Calculated properties

crystal; symmetry; theory; remark; formation energy referenced to the Cmmm phases of Ba3SrO4 and Pb3SrO4 [meV atom⁻¹]
BaPb2SrO4; Cmmm; HSE06; doubtful: the cell and its end members may not have kept one structure; -31.95